Computed values

Within rev-vdW-DF2, the reaction Ir(hfac)(CO)2* → Ir(hfac)(CO)* + CO* on Ir(211) (hfac: hexafluoroacetylacetonate) is found to have an Ir-C bond length in the transition state (breaking bond) of 2.30 Å, a transition-state imaginary-mode wavenumber with immobile slab atoms, sign dropped of 178 cm⁻¹, a net QTAIM charge on the adsorbate in the transition state of -0.90 e and a ZPE difference between transition state and initial state of -0.02 eV.